PBEsol+DMFT predicts that a Ti-for-Zr substitution (TiZr) (6-fold site) in Zr10FeSb5 (#5) (1 in 20) has a largest lasting magnetic moment of any d shell in the paramagnetic regime of 0.983 Bohr magnetons and a largest equal-time local magnetic moment of any d shell of 2.030 Bohr magnetons.
PBEsol+DMFT predicts that MnCo4 (#87) has a largest lasting magnetic moment of any d shell in the paramagnetic regime of 2.983 Bohr magnetons and a largest equal-time local magnetic moment of any d shell of 3.319 Bohr magnetons.